Computed values

With one-shot HSE06 on r2SCAN+rVV10 orbitals and geometries, we obtain for a free-standing (111) film of 5 cation layers cut from polar orthorhombic (Pca21) ZrO2 (polar axis c, with 2 × (O replaced by NH) on each face per 46 Å² cell) (remark: not checked against measurements; includes the effect of the field from its faces' net charge) an area-normalized excess energy ΔE/2A (average of both faces, relative to the crystal and free NH3 and H2O at 0 K) of 1.904 J m⁻², an E − E_ref (ref.: bulk monoclinic P21/c with isolated NH3 and H2O at 0 K) of 606.3 meV per cation and a reaction energy relative to the bare film per O replaced by NH, with NH3 consumed and H2O released (negative if favorable) of 0.941 eV.
Calculations on a nearest-neighbor V_Si–Mg_Si pair in 4H-silicon carbide (P63mc) (4H polytype, charge +1, spin 3/2, on the quasi-cubic site of Si and the quasi-cubic site of Si, about C1 symmetry, nucleus: Si with 4 C at 1.85 to 1.90 Å, 1.85 Å from the atom with the most spin) with r2SCAN on HSE06 geometries (remark: a state with opposed spins is lower; the ground state is unsure; the isotropic part lacks core polarization) yield an isotropic hyperfine constant a(²⁹Si) of 17.8 MHz and an anisotropic ²⁹Si hyperfine constant b (A∥ = a + 2b) of 0.43 MHz.
With r²SCAN, we obtain for an O atom (bonded to 1 In and 3 Zn; 3.14 Å from the defect) at an O vacancy holding one H (charge +1; as H on metal; the missing O was bonded to 4 Zn; nearest metals Zn at 1.7 Å, Zn at 2.0 Å, Zn at 2.4 Å, Zn at 2.6 Å and Zn at 3.4 Å) in amorphous indium zinc oxide with an atomic In:Zn ratio of 1:3 (remark: not checked against measurements; a learned potential made the glass; includes a lasting rearrangement of the glass; without the cell's charged background, about 0.2 eV higher per unit of positive charge; with the core hole its sign may differ) an initial-state ΔBE(O 1s) vs. the O mean in the defect-free film of 0.33 eV and an initial-state O 1s core-level binding energy shift relative to the same atom in the defect-free structure of 0.07 eV.
Calculations on interstitial O atom in the vicinity of the a-HfO2/a-InGaZn4O7 interface (7.1 Å into the amorphous InGaZn4O7 from interface 1, bonded to 1 In + 1 O + 1 Zn at charge 0, bonded to 1 Ga + 1 In + 1 Zn at charge -2) with TASK (remark: one site in one model; the glass itself may hold the carrier; the defect moves or rebonds away from this site; not converged with the cell's size; the same calculation in HSE06 missed its lab check) yield a thermodynamic transition level ε(0/-2) relative to the valence band maximum of amorphous InGaZn4O7 of 0.56 eV.
Calculations on the V_Si–O complex in titanium disilicide (Cmcm) (the lowest of the inequivalent Si sites, O next to 1 Si and 2 Ti, including the vacancy's formation, O taken from H2O with release of H2, removed Si referred to the pure element) with r²SCAN (remark: not checked against measurements) yield a dissolution energy neglecting zero-point vibrations of 1.32 eV and an E_sol (with ZPE) of 1.09 eV.
With r2SCAN+rVV10, we obtain for TiN(111), with a full layer of O in the places of the next N (remark: an idealized termination) a first moment of the d-projected DOS of top-layer Ti, relative to the Fermi level of 0.68 eV.
Calculations on MoO2Br2 adsorbed on Mo(110) already carrying 10.7 H adatoms per square nanometre (1.12 nm² cell) with optB88-vdW//rev-vdW-DF2 (remark: the same calculation in rev-vdW-DF2 missed its lab check on clean surfaces; it may split as it lands) yield an adsorption energy (negative values indicate binding) of -4.33 eV and a shift in adsorption energy vs. the clean surface (positive if weaker) of 1.04 eV.
Calculations on free-standing 2H-MoTe2 monolayer with S at the Te site with r2SCAN+rVV10 (remark: a lower bound, as the guest's own compounds aren't counted; not checked against measurements) yield an E_form (neutral, Mo-rich, α-S reservoir) of -1.28 eV and an E_form (neutral, Te-rich, α-S reservoir) of -0.94 eV.
With LDA, we obtain for rock-salt MgO with 4 Be for Mg in 16 formula units (one quasi-random cell, (001) film at -1% biaxial strain, space group P1, pseudocubic axes a ≤ b) (remark: the same calculation in PBEsol on the r2SCAN+rVV10 structure missed its lab check) an electronic contribution to the permittivity along a of 3.13, an optical dielectric constant along the b axis of 3.14 and a c-axis electronic dielectric constant of 3.15.
With ωB97X-D3(BJ), we obtain for gaseous ReO2Br (name: bromodioxorhenium) a harm. freq. (mode 1/6, ascending) of 107 cm-1, a harm. freq. (mode 2/6, ascending) of 145 cm-1, a harm. freq. (mode 3/6, ascending) of 268 cm-1, a harm. freq. (mode 4/6, ascending) of 372 cm-1, a harm. freq. (mode 5/6, ascending) of 1042 cm-1 and a harm. freq. (mode 6/6, ascending) of 1114 cm-1.
With optB88-vdW//rev-vdW-DF2, we obtain for SiCl4 on the Si-terminated IrSi(011) surface (axes b < a < c) (remark: the same calculation in rev-vdW-DF2 missed its lab check) an adsorption energy (negative values indicate binding) of -0.55 eV and an E_f [HCl(g)/SiH4(g)/H2(g) reference] of -3.80 eV.
Calculations on gaseous SiF3(NHtBu) (name: (tert-butylamino)trifluorosilane) with r2SCAN-D4//ωB97X-D3(BJ) (remark: not checked against measurements; the ion is at best metastable) yield a VDE of the anion of 1.84 eV.
With HSE06, we obtain for C_i in α-quartz germanium dioxide (P3121) (remark: a lower state may be missing; the host's gap may be too narrow; not converged with the cell's size; this method missed its lab check) a (+2/+4) CTL above the VBM of 2.18 eV and a (+2/+4) CTL below the CBM of 3.67 eV.
Calculations on the removal of one surface atom as AlCl3(g) on HCl-adsorbed a-Al2O3 (2.7 HCl/nm², initially bare surface) (1.11 nm² cell) with r2SCAN+rVV10 (remark: not checked against measurements; a rebuilt layer, which a real surface needn't reach; an upper bound; one patch of a glass that a learned potential made) yield a ΔE_removal at the most favorable site found, with any ligands drawn from the surface of 7.29 eV.
Calculations on Mn_Ga in hexagonal gallium nitride (charge -1, spin 5/2, about C3v symmetry, nucleus: Ga with 4 N at 1.91 to 1.97 Å, 3.18 Å from the atom with the most spin, mean of 3 alike) with HSE06 (remark: the isotropic part lacks core polarization) yield an isotropic hf interaction constant a of ⁶⁹Ga of 7.51 MHz and a b(⁶⁹Ga) (axial hf term, A∥ = a + 2b) of 0.59 MHz.
Calculations on wurtzite AlN with Mg on 8.33% of the cation sites and Zr on 8.33% of the cation sites ((0001) film at -1% biaxial strain, one quasi-random Al40Mg4Zr4N48 cell, single domain) with PBEsol (remark: not checked against measurements) yield an e33 piezoelectric coefficient of 1.77 C/m2, an e31 piezoelectric coefficient of -0.75 C/m2, an e15 piezoelectric coefficient of -0.42 C/m2 and a piezoelectric modulus e31,f of a laterally clamped film of -1.43 C/m2.
Calculations on Zn_Al in yttrium aluminum nitride (YAl3N4) (Cm) (an ordered alloy, on the 2a site with 4 N neighbours at a mean 1.96 Å, with the pure elements as reservoirs) with HSE06 (remark: not checked against measurements) yield a defect formation energy E^f for a mid-gap Fermi level of 2.75 eV, a q minimizing the formation energy E_f(q) at EF = Eg/2 above the VBM of -1 e, a defect formation energy of the 0 charge state for EF at the valence band edge of 3.94 eV and a defect formation energy of the -1 charge state for EF at the valence band edge of 4.62 eV.
Calculations on HfCl2* + H* → HfCl* + HCl* on the Si-terminated HfSi(210) surface (b < c < a) with harmonic transition-state theory on optB88-vdW//rev-vdW-DF2 (remark: the same calculation in rev-vdW-DF2 missed its lab check on barriers; freeing the products takes more than this barrier; the saddle is mainly another motion than the bond's breaking; a reactant or product has no intact minimum) yield a log₁₀(k1/s⁻¹), forward step, per site with θ = 1 for each adsorbed reactant, T = 200 °C of -14.9, a log₁₀(k1/s⁻¹), forward step, per site with θ = 1 for each adsorbed reactant, T = 300 °C of -9.7 and a log₁₀(k1/s⁻¹), forward step, per site with θ = 1 for each adsorbed reactant, T = 400 °C of -6.1.
Calculations on one HCl molecule in hybrid organosilica glass (SiCOH) with CH2 substituted for one in four bridging oxygens (simulation cell Si32C16O48H32) (at one cell's bottleneck, in a ring of 9 Si, 3 C and 6 O atoms, centred 0.81 Å from the nearest atom of the undisturbed glass, closest contact H to O 1.61 Å) with transition-state theory on r2SCAN+rVV10 (remark: not checked against measurements; the glass is a bond-switching model; the top is approximate, as no saddle converged; uncertain by an order of magnitude or more; a real film may be far more permeable) yield a log10 of that cell's dilute-gas permeability in mol/(m s Pa) at 200 °C of -27.4 and a log10 of that cell's dilute-gas permeability in mol/(m s Pa) at 400 °C of -23.9.
With optB88-vdW//rev-vdW-DF2, we obtain for NH3 adsorbed on (0001)-oriented ruthenium after prior adsorption of 1.9 C₅H₅ groups per nm² (1.59 nm² cell) (remark: the same calculation in rev-vdW-DF2 missed its lab check on clean surfaces) an adsorption energy (negative values indicate binding) of -0.81 eV.
Calculations on one HCl molecule in organosilicate glass (SiCOH) with CH3/Si = 1 (Si22C22O33H66 model) (at one cell's lowest site, centred 1.41 Å from the nearest atom of the undisturbed glass, closest contact H to O 1.78 Å) with r2SCAN on r2SCAN+rVV10 geometries (remark: not checked against measurements; the glass is a bond-switching model) yield a solution energy E_sol (gas-phase reference, negative = bound) of -0.22 eV.
Calculations on SiHN(CH3)2(a) → N(CH3)2(a) + SiH(a) at the Si-terminated Mo5Si3(110) surface with harmonic transition-state theory on rev-vdW-DF2 (remark: this method missed its lab check on barriers) yield a log10 kf(200 °C) in s⁻¹ of 2.0, a log10 kf(300 °C) in s⁻¹ of 3.8, a log10 kf(400 °C) in s⁻¹ of 5.0 and a log10 of the site-normalized backward rate constant in s⁻¹ at unit coverages, 300 °C of 1.9.
With r2SCAN+rVV10, we obtain for the fcc Rh(111) / one sheet of graphene / fcc Rh(111) junction (listed from the bottom up, matched at 13:16:13 surface cells, strained by up to 0.8%, each crystal's close-packed rows turned from the last one's by 14° then 14°, the two leads aligned, taking the sheet's zigzag rows) (remark: an idealized interface; a layer is distorted or partly rebuilt) an electrons lost per unit area by the lower Rh (Bader analysis, negative if gained) of 0.9 e/nm², a net Bader charge per area of the graphene of -1.9 e/nm² and a Bader charge transfer per unit area, top Rh (positive when this Rh donates electrons) of 0.9 e/nm².
With r²SCAN, we obtain for an In atom (neighbours O at 2.10, 2.12, 2.19, 2.22 and 2.26 Å; H at 2.01 Å; nearest metal Zn at 3.03 Å; 2.01 Å from the defect) at interstitial H (charge 0; as H on metal; nearest metals In at 2.0 Å, In at 2.2 Å, Ga at 2.3 Å, In at 2.5 Å and In at 3.3 Å) in amorphous InGaZnO_x (In/Ga/Zn molar ratio 4/2/3) (remark: a learned potential made the glass; this form is never the stable one in HSE06) a l = 0 component of the spin population in the atom's PAW augmentation sphere of -0.001 electrons, an on-site p spin magnetisation within the PAW radius of 0.015 electrons and a d-orbital spin population in the atom's PAW sphere of 0.015 electrons.
Calculations on a nearest-neighbor F_O–B_Si pair in α-quartz silica (charge 0, C1 symmetry) with HSE06 at r2SCAN's lattice yield a mean B–O distance (defect B to 3 O neighbours) of 1.365 Å and a d(F–Si) at the defect of 1.578 Å.
With r2SCAN + a Boltzmann size-effect model, we obtain for breithauptite (nickel antimonide) ((11-20) top surface, current along [0001], single crystal with fully diffuse surfaces) (remark: not checked against measurements; its bulk resistivity comes from a calculation that missed its lab check) a line resistivity at 295 K (5 nm CD, aspect ratio 1) of 34.6 uOhm cm, a line resistivity at 295 K (10 nm CD, aspect ratio 1) of 22.3 uOhm cm and a line resistivity at 295 K (20 nm CD, aspect ratio 1) of 15.6 uOhm cm.
Calculations on the removal of one surface atom as PtBr2(g) on Br adsorbed on clean Pt(111), coverage 3.7 nm⁻² (0.80 nm² cell) with RPBE//r2SCAN+rVV10 (remark: not checked against measurements; an upper bound; r2SCAN+rVV10's magnetism here may be an artefact) yield a ΔE_removal at the most favorable site found, with any ligands drawn from the surface of 3.24 eV.
With PBE0-D3(BJ)//ωB97X-D3(BJ), we obtain for the reactant complex of the gas-phase reaction Hf(CH3O)3Cp + HOSiH2OSiH2OH → Hf(OSiH2OSiH2OH)(CH3O)3 + CpH (singlet; path: direct proton transfer from the second OH; second reactant: a molecular model of a pair of neighbouring silanols; surface modeled: silica) (remark: not checked against measurements) a ΔH(298 K) relative to separated reactants of -63.6 kJ/mol.
With r2SCAN+rVV10, we obtain for Ta 6-atom cluster on the bare (001) face of tetragonal W2N (β-Mo2N-type) (lowest form found, unreacted with the surface) (remark: this method missed its lab check; a larger cell may hold a lower, longer shape; rests on an intact structure that is metastable against reacting with the surface; the slab's magnetism may be an artefact; the surface is metastable, as it has a lower form) a per-atom dissociation energy of the supported cluster into isolated adatoms of 0.86 eV, an energy to remove one atom from the cluster as an isolated adatom of 0.98 eV, an excess energy per atom relative to the bulk metal of 0.72 eV, a mean adsorption energy per atom relative to free atoms (positive = exothermic) of 7.58 eV, a ΔE of fission into supported clusters of size 4 and 2 of 1.46 eV and a ΔE of fission into supported clusters of size 3 and 3 of 1.82 eV.
Calculations on the gas-phase reaction TiBr4 + SiH4 → TiHBr3 + SiH3Br with CCSD(T)//PBE0-D3(BJ) (remark: not checked against measurements) yield a reaction enthalpy at 298 K of 98.0 kJ/mol.
With r2SCAN + Boltzmann transport with electron-phonon scattering, we obtain for 1T-rhodium ditelluride (P-3m1) (remark: this method missed its lab check; without dispersion, so weakly bound layers or chains may lie too far apart) an electron-phonon resistivity at 295 K along [100] of 32.5 uOhm cm, a ρph along the c axis at 295 K of 64.8 uOhm cm, a phonon-limited ρ (295 K, from direction-averaged σ) of 39.0 uOhm cm and a carrier mean free path of the electrons at 295 K, as the ρλ product over the electron-phonon resistivity of 3.54 nm.
Calculations on gaseous PHF (name: fluorohydridophosphorus) with PBE0-D3(BJ)//ωB97X-D3(BJ) (remark: not checked against measurements) yield a vertical ionization potential of 9.66 eV, an adiabatic ionization energy of 9.53 eV, a VEA of 0.82 eV, an adiabatic electron affinity of 0.93 eV and a VDE of the anion of 1.05 eV.